a film of I4/mcm Ta2Si(112) on R-3m GeSb2Te4(0001) was studied in r2SCAN+rVV10 (remark: this method failed a lab check: work of separation), where its W_sep equals 2.07 J m⁻². Within r2SCAN+rVV10, a film of Fm-3m Al(111) on P2_12_12 Pd7Se4(010), coincidence cell 4 is found to have a W_sep of 2.86 J m⁻², a shortest interfacial contact distance of 2.35 Å and a Φ(Al) − Φ(Pd7Se4) of -0.702 eV. Within r2SCAN+rVV10, a film of Fm-3m Al(111) on I4/m Ti5Te4(110) is found to have a W_sep of 1.00 J m⁻², a shortest interfacial contact distance of 2.78 Å and a Φ(Al) − Φ(Ti5Te4) of 0.279 eV. P63mc CdSe(11-20) on Pnma SrH2(100) was studied in r2SCAN+rVV10, where its W_sep equals 0.692 J m⁻², its shortest interfacial contact distance equals 1.82 Å and its interface dipole potential equals 0.635 eV. Pmc21 ScAlN2(010) [wurtzite (10-10)] on Pnma SrZrO3(001) was studied in r2SCAN+rVV10, where its W_sep equals 2.09 J m⁻², its shortest interfacial contact distance equals 2.03 Å and its interface dipole potential equals -0.500 eV. Within r2SCAN+rVV10, a film of Pbcn Mo2C(101) on Im-3m V(111), coincidence cell 2 is found to have a W_sep of 5.87 J m⁻², a shortest interfacial contact distance of 1.94 Å and a Φ(Mo2C) − Φ(V) of 0.110 eV. a film of I4_1/amd YSi2(001) on I-42m Cu2CdSnS4(001) was studied in r2SCAN+rVV10 (remark: this method failed a lab check: work of separation), where its W_sep equals 1.17 J m⁻². Within r2SCAN+rVV10, I4/mmm Na4OI2(001) on P-3m1 AgScSe2(10-10) is found to have a W_sep of 0.195 J m⁻², a shortest interfacial contact distance of 3.46 Å and an interface dipole potential of -0.353 eV. a film of R-3m Ba2PCl(10-14) on P6_3/mmc BaAgSb(10-10) was studied in r2SCAN+rVV10, where its W_sep equals 0.813 J m⁻², its shortest interfacial contact distance equals 2.43 Å and its interface dipole potential equals -0.841 eV. Within r2SCAN+rVV10, a film of R-3m CuGaO2(01-12) on F-43m ZnSe(110) is found to have a W_sep of 0.422 J m⁻², a shortest interfacial contact distance of 2.14 Å and an interface dipole potential of -0.361 eV. Within r2SCAN+rVV10, a film of P-4m2 Si3Ge(210) [diamond structure (310)] on P6_3mc BeO(10-10) is found to have a W_sep of 0.862 J m⁻², a shortest interfacial contact distance of 1.81 Å and an interface dipole potential of 0.498 eV. a film of P2_1/c Mg3P2O8(011) on P6_3mc GaN(11-20) was studied in r2SCAN+rVV10, where its W_sep equals 0.787 J m⁻², its shortest interfacial contact distance equals 1.93 Å and its interface dipole potential equals -0.0119 eV. a film of F-43m AlSb(111)B on P6_3/mmc Al5C3N(0001) was studied in r2SCAN+rVV10, where its W_sep equals 0.934 J m⁻², its shortest interfacial contact distance equals 2.10 Å and its interface dipole potential equals 1.89 eV. a film of Fm-3m Ir(100) on I4/mcm Mo2B(001) was studied in r2SCAN+rVV10, where its W_sep equals 7.05 J m⁻², its shortest interfacial contact distance equals 2.60 Å and its Φ(Ir) − Φ(Mo2B) equals 0.760 eV. Within r2SCAN+rVV10, a film of P2/c ScNbO4(010) on P-31m BaSb2O6(10-11) is found to have a W_sep of 1.22 J m⁻², a shortest interfacial contact distance of 1.99 Å and an interface dipole potential of 0.530 eV. Fm-3m KI(110) on Pm-3m BaSnO3(100), fit 2 was studied in r2SCAN+rVV10, where its W_sep equals 0.633 J m⁻², its shortest interfacial contact distance equals 2.65 Å and its interface dipole potential equals -0.183 eV. a film of I4/mcm Pt3Ge(101) on C2/m Pt3Si(11-1) was studied in r2SCAN+rVV10, where its W_sep equals 3.51 J m⁻², its shortest interfacial contact distance equals 2.33 Å and its Φ(Pt3Ge) − Φ(Pt3Si) equals 0.0382 eV. a film of R-3m Sb2Te3(0001) on P2_12_12_1 KAs(010) was studied in r2SCAN+rVV10, where its W_sep equals 0.320 J m⁻², its shortest interfacial contact distance equals 3.31 Å and its interface dipole potential equals 2.20 eV. Within r2SCAN+rVV10, a film of I4/mcm BaTe2(101) on I-4 ZnGa2Se4(100) is found to have a W_sep of 0.612 J m⁻², a shortest interfacial contact distance of 2.59 Å and an interface dipole potential of -1.22 eV. Within r2SCAN+rVV10, a film of P-3m1 SrMg2As2(0001) on I-42m Cu2CdSnTe4(101) is found to have a W_sep of 0.695 J m⁻², a shortest interfacial contact distance of 2.69 Å and an interface dipole potential of -1.17 eV. a film of P6_3/mmc Mg(0001) on C2/m Ta2Te3(20-1) was studied in r2SCAN+rVV10, where its W_sep equals 0.582 J m⁻², its shortest interfacial contact distance equals 2.86 Å and its Φ(Mg) − Φ(Ta2Te3) equals -0.968 eV. Within r2SCAN+rVV10, Fd-3m Ge(110) on F-43m GaAs(110) is found to have a W_sep of 2.10 J m⁻², a shortest interfacial contact distance of 2.43 Å and an interface dipole potential of 0.140 eV. a film of Fm-3m Mg2Si(110) on Pnma Ca3SiO(001) was studied in r2SCAN+rVV10, where its W_sep equals 1.18 J m⁻², its shortest interfacial contact distance equals 2.74 Å and its interface dipole potential equals 1.49 eV. Within r2SCAN+rVV10, a film of P6/mmm ScB2(11-20) on Pnma MoO3(100) (remark: this method failed a lab check: work of separation) is found to have a W_sep of 3.17 J m⁻².